ordered WS₁.₅Se₀.₅ (Pm) / r2SCAN+rVV10 (remark: doubtful) / electron effective mass: 0.55 m_0
BiSb₃Se₂Te₄ (Cm), two-dimensional (2D) nanosheet, layer count 1 / PBE+D3(BJ) / electron effective mass: 0.10 m_0
HfSnSe4 (C2/m), sheet, 1 layer / GLLB-SC / electron effective mass: 0.52 m_0
KNa3Te2 (P-4m2) / PBE / electron effective mass: 0.24 m_0
ordered MgGe₀.₅Si₀.₅N₂ (Pc) / PBEsol / electron effective mass: 0.30 m_0
CrBr3 (R-3), sheet, 2 layers / rev-vdW-DF2 (remark: doubtful) / electron effective mass: 4.50 m_0
ordered Sn₀.₇₅Si₀.₂₅S₂ (C2) / PBE / electron effective mass: 0.43 m_0
ordered Cs₀.₅K₀.₅HF₂ (I422) / RPBE / electron effective mass: 0.56 m_0
hafnium tetrabromide (HfBr₄) (P2/c) / r2SCAN+D3(BJ) (remark: doubtful) / electron effective mass: 2.49 m_0
ordered HfS₀.₇₅Se₁.₂₅ (Cm), two-dimensional (2D) nanosheet, layer count 1 / optB88-vdW (remark: doubtful) / electron effective mass: 0.36 m_0
YLuAl2O6 (R3) / PBEsol / electron effective mass: 0.44 m_0
GeHf₂O₈Zr (Pmm2) / r²SCAN / electron effective mass: 0.66 m_0
Mg₂O₁₂PbS₃ (P6₃/m) / r²SCAN / electron effective mass: 1.60 m_0
SSe₅Sn₂Zr, two-dimensional (2D) nanosheet / PBE / electron effective mass: 0.52 m_0
Cd₂MgSeTe₂ (P3m1) / GLLB-SC / electron effective mass: 0.13 m_0
Al₂O₅Zr (Cmcm) / PBE (remark: doubtful) / electron effective mass: 1.56 m_0
Ge₂N₄Sn (P2₁/m) / LDA / electron effective mass: 0.24 m_0
BaCaH4Ge2O8 (I-4) / r²SCAN / electron effective mass: 0.43 m_0
LiAlS2 (R3m) / PBE+D3(BJ) / electron effective mass: 0.27 m_0
2H-SSeW / PBE / electron effective mass: 0.47 m_0
ScInTa2O8 (Cm) / r²SCAN / electron effective mass: 1.16 m_0
S₄Se₂W₃ (Cm), two-dimensional (2D) nanosheet, layer count 1 / PBE+D3(BJ) (remark: doubtful) / electron effective mass: 0.35 m_0
Hf₂O₈SnTi (P3m1) / MS2 / electron effective mass: 1.11 m_0
PtZnO2 (P4/nmm) / LDA (remark: doubtful) / electron effective mass: 0.19 m_0